Y2Ga2ICl7 in P1 by rVV10 -> density 3.067 g/cm³, mean distance to the nearest neighbour 2.719 Å, lattice constant a 7.361 Å, lattice constant b 7.414 Å, lattice constant c 8.129 Å, mean distance from I to its 3 nearest neighbours 3.088 Å